## TiSn2S4 (Pbam)
r2SCAN+rVV10 results
theoretical density: 3.96 g cm⁻³
cohesive energy per atom: 4.36 eV atom⁻¹

## Li2FeNbO6 (R3)
DFT-PBE results
theoretical density: 4.33 g cm⁻³
cohesive energy per atom: 5.31 eV atom⁻¹

## CaF2-type nickel disilicide
DFT (r2SCAN) results
theoretical density: 4.89 g cm⁻³
energy relative to competing phases: -30 meV/atom
cohesive energy per atom: 5.01 eV atom⁻¹
total DOS at the Fermi energy: 0.27 per eV per atom
measured: density 4.8 g/cm³ (300 K)

## LaAsS (Pnma)
DFT-PBE results
theoretical density: 5.66 g cm⁻³
energy relative to competing phases: -90 meV/atom
cohesive energy per atom: 5.09 eV atom⁻¹
total DOS at the Fermi energy: 0.00 per eV per atom

## Tl8V2O9 (R-3m)
DFT (r2SCAN) results
theoretical density: 7.30 g cm⁻³
energy relative to competing phases: 106 meV/atom
cohesive energy per atom: 4.13 eV atom⁻¹

## Cs2PtP2 (Cmcm)
DFT (r2SCAN) results
theoretical density: 5.37 g cm⁻³
energy relative to competing phases: -23 meV/atom
cohesive energy per atom: 3.45 eV atom⁻¹

## ZrV2C2 (P21212)
DFT-PBE results
theoretical density: 6.01 g cm⁻³
energy relative to competing phases: 141 meV/atom
cohesive energy per atom: 7.04 eV atom⁻¹
total DOS at the Fermi energy: 0.47 per eV per atom

## RuRh2AgZn4 (I4/mmm)
DFT (r2SCAN) results
theoretical density: 10.24 g cm⁻³
cohesive energy per atom: 3.47 eV atom⁻¹
total DOS at the Fermi energy: 0.722 per eV per atom

## ScTiV2B6 (Amm2)
DFT (r2SCAN) results
theoretical density: 4.74 g cm⁻³
energy relative to competing phases: 62 meV/atom
cohesive energy per atom: 6.43 eV atom⁻¹
total DOS at the Fermi energy: 0.30 per eV per atom

## NaMnVO4 (P-3)
r2SCAN+U results
theoretical density: 3.32 g cm⁻³

## RbK2AuSi4 (Pmmn)
r2SCAN+rVV10 results
theoretical density: 3.37 g cm⁻³
energy relative to competing phases: -5 meV/atom
cohesive energy per atom: 3.42 eV atom⁻¹

## YGeAs (P3m1)
DFT (r2SCAN) results
theoretical density: 5.24 g cm⁻³
energy relative to competing phases: 289 meV/atom
cohesive energy per atom: 4.54 eV atom⁻¹
total DOS at the Fermi energy: 0.11 per eV per atom